At the DFT (r2SCAN) level, iron(III) selenide (space group #164) shows a maximum spin polarization of the current over all directions of 0.00 %, a maximal altermagnetic spin-splitting energy of 0.00 eV and an average AM spin splitting of 0.000 eV.
At the DFT (r2SCAN) level, lanthanum tin silicide (LaSn3Si3) (space group #143) shows an enthalpy of formation of -0.3 eV per atom.
In the lab, PbF2 (Pnma) shows a bulk modulus of 66 GPa (PbCl2 type). According to DFT (r2SCAN), α-PbF2 (space group Pnma) has a K0 of 52 GPa.
In the lab, S (octahedral (orthorhombic), Fddd) shows a density of 2.07 g/cm³ (273 K). According to rev-vdW-DF2, S (space group R-3) has a density of 2.09 g cm⁻³ and a ΔE vs. competing phases of 15 meV per atom.
According to DFT (r2SCAN), Li4NbV2Mo5N12 (space group #174) has a volume per atom of 9 Å³ per atom.
According to r2SCANh, lithium magnesium manganese nitride (Li22Mg5Mn4N18) (space group #1) (remark: the magnetic order is undecided) has a max. atomic moment of 1.57 μ_B, a μ_0M_s of 0.14 T and an energy by which FM order is favored over the best competing order of 2 meV per magnetic atom.
Measurements on MnB (Pnma) find a band gap of 0 eV (a metal, no gap). According to r2SCAN+DMFT at 600 K with a fixed double counting, paramagnetic, manganese monoboride (space group #63) (double counting: fixed, bands: r2scan, kelvin: 600) has a DMFT gap in the paramagnetic phase of 0.0 eV and a largest instantaneous local magnetic moment along one axis from DMFT of 2.17 μ_B.
At the hybrid DFT (HSE06) level, Cs3SbTe4 (space group #217) shows a calculated bandgap energy of 1.5 eV.
According to r2SCAN+U, Zn2CoF6 (space group P42/mnm) has a density of 4.84 g cm⁻³ and a ΔE vs. competing phases of 1 meV per atom.
According to r2SCAN+rVV10, WSi2O7 (space group #5) has a volume per atom of 13 Å³ per atom.
According to DFT (r2SCAN), potassium cobalt ruthenium oxide (KCo3Ru4O12) (space group #2) has a K0 of 136 GPa.
At the DFT (r2SCAN) level, intermetallic WRu3 (space group #194) shows an enthalpy of formation of -0.1 eV per atom.
At the DFT (r2SCAN) level, zinc chromium nitride (Zn3CrN4) (space group #121) shows a density of 5.62 g cm⁻³, a ΔE vs. competing phases of 18 meV per atom and a cohesive energy (E_coh) of 3.64 eV per atom.
At the r2SCAN+rVV10 level, chromium iridium selenide (Cr2IrSe5) (space group #2) shows a volume per atom of 20 Å³ per atom.
According to DFT (r2SCAN), NiCrO3 (space group R-3) (remark: the magnetic order is undecided) has a net magnetization of 0.0 Bohr magnetons per atom.
According to DFT (r2SCAN), intermetallic Co3Rh4Pt (space group #194) has a density of 12.36 g cm⁻³, a cohesive energy (E_coh) of 5.21 eV per atom and a Fermi-level density of states of 0.841 per eV per atom.